{"formula": "amorphous HfO2 between Ti3AlC(001) electrodes", "case": "Al atom (bonded to 1 H at 1.78 Å, 1 O at 1.97 Å and 4 Ti at 2.74 to 2.88 Å; bonded to the added H; in the electrode's outer plane) at interstitial H (0.9 Å outside the electrode's outer plane) in a stack", "xc": "LAK ΔSCF on r2SCAN geometries", "remark": "atoms' shifts narrowly missed their lab check; one small model of the interface; the stack's own moments are left out; the frozen core made Al's shifts 12% off in test molecules", "core-level Al 2p binding-energy shift (relative to the mean line inside the electrode without the defect) [eV]": 0.64}
{"formula": "luzonite Ga3AlAs4", "sg": "P-43m, no. 215", "case": "P substitutional on Ga, alloy with ordered site occupancies", "xc": "DD-RSH-CAM", "zero phonon line (hole capture at charge 0) [eV]": 1.10, "relaxation energy (hole capture at charge 0) [eV]": 0.15, "mean phonon energy (hole capture at charge 0) [meV]": 29, "lower bound on the Huang Rhys factor (hole capture at charge 0)": 5.3, "classical barrier to nonradiative capture (hole capture at charge 0) [eV]": 1.49, "emission peak if radiative (hole capture at charge 0) [eV]": 0.95}
{"formula": "MgZn7Se8", "sg": "F-43m, no. 216", "case": "Sb substitutional on Zn, alloy with ordered site occupancy, 4b crystallographic site with 4 adjacent selenium atoms, 2.47 Å away on average", "xc": "HSE06", "emission width at 300 K (hole capture at charge 0) [eV]": 0.42}
{"formula": "amorphous In-Zn-O with In:Zn = 1:1", "case": "In atom (bonded to 6 O; 3.81 Å from the defect) at an O vacancy with one H 4.2 Å away (charge +1; as H on metal; the missing O was bonded to 3 In and 1 Zn; the metals nearest to the vacant site are In at 2.0 Å, In at 2.3 Å, In at 2.5 Å, Zn at 2.6 Å and Zn at 2.6 Å)", "xc": "r2SCAN", "remark": "not checked against measurements; a learned potential made the glass; without the cell's charged background, about 0.2 eV higher per unit of positive charge; with the core hole its sign may differ", "initial-state In 1s binding-energy shift (relative to its element's mean in the defect-free film) [eV]": -0.64, "initial-state In 1s binding-energy shift (relative to the same atom without the defect) [eV]": -0.01}
{"formula": "polar orthorhombic (Pca21) Hf0.5Zr0.5O2 with N on 3.12% of the anion sites and compensating vacancies on 1.56% of the O sites", "case": "(111) film at 0% biaxial strain, one quasi-random Hf16Zr16O61N2 cell", "xc": "r2SCAN+rVV10", "remark": "not checked against measurements", "lattice constant a [Å]": 5.255, "lattice constant b [Å]": 5.043, "lattice constant c [Å]": 5.081}
{"formula": "amorphous In-Zn-O with In:Zn = 2:1", "case": "H atom (of a hydroxyl; nearest O at 0.993 and 1.74 Å; its O has In at 2.23 Å (which has 5 O), In at 2.25 Å (5 O), In at 2.29 Å (6 O)) at interstitial H (charge +1; as a hydroxyl; nearest metals Zn at 2.3 Å, In at 2.6 Å, In at 2.7 Å, In at 2.8 Å and In at 3.0 Å)", "xc": "HSE06 on r2SCAN geometries", "remark": "such values missed their lab check, which had only other elements; a learned potential made the glass", "quadrupole coupling C_Q of ²H [MHz]": 0.211, "field-gradient asymmetry η": 0.06}
{"formula": "monoclinic hafnium oxide", "case": "N substitutional on O, 3-fold O site, q = +4, 1 unpaired electron, N displaced off the site like an interstitial adjacent to a vacancy, without free-carrier scattering, averaged over crystal directions", "xc": "r2SCAN + T-matrix and Boltzmann transport", "remark": "this method missed its lab check on dopants that give free carriers; the defect's scattering is probably a little low; leaves out scattering by the defect's spin or reorientation; the host's anharmonic force constants fit less well than usual", "threshold defect concentration (lowering the lattice thermal conductivity at 300 K by 10%) [cm⁻³]": 2.6e+19, "threshold defect concentration (lowering the lattice thermal conductivity at 300 K by 50%) [cm⁻³]": 3.8e+20}
{"formula": "transition state of the gas-phase reaction Mo(MeCp)(CO)2(NO) + SiH(OSiH3)3 → MoH(CO)2(NO) + Si(OSiH3)3(cyclo[C(CH3)CHCHCHCH])", "case": "singlet path; second reactant: a molecular model of a hydride; surface modeled: silica", "xc": "ωB97X-D3(BJ)", "magnitude of the imaginary frequency [cm-1]": 49, "Mo-Si distance (additional bond between the two reactants) [Å]": 3.03, "Mo-Si Mayer bond order (additional bond between the two reactants)": 0.19, "total Hirshfeld charge on the first reactant's atoms [e]": 0.32}